Calculated properties

compound  symmetry  theory  polycrystalline shear wave velocity [km/s]  Debye temperature (elastic) [K]
FeMnMo2V4  Pmm2, no. 25  HSE06  3.763  534.7
InMgN3Si  Cc, no. 9  GGA-PBEsol  4.171  603.2
ordered CaAlSi0.5Ge0.5O4F  C2, no. 5  HSE06  4.481  663.5
CN3Nb4Ru4  I4mm, no. 107  PET-OMat-S (machine-learned potential)  3.867  555.9
Y4Hf2AsP5  C2/m  PET-OMat-S (machine-learned potential)  3.252  387.6
IrRh3Al12  Imm2  PET-MAD-S 1.6 (machine-learned potential)  3.205  430.3
AlO6RuSr  P312, no. 149  GGA-PBEsol  2.986  424.9
Ag3PdPt4  Amm2, no. 38  EAM (force field)  1.779  240.7
Cu2HgSnSeS3  Cm  MACE-MPA-0 (machine-learned potential)  1.850  218.2
CdO14Pb3Ta4  R-3m, no. 166  MACE-MPA-0+D3(BJ) (machine-learned potential)  3.022  418.2
AgAuK2S2  C2/m, no. 12  GGA-PBEsol  1.421  158.5
CaMgO8Ti4  Amm2, no. 38  GFN1-xTB (tight binding)  3.777  621.3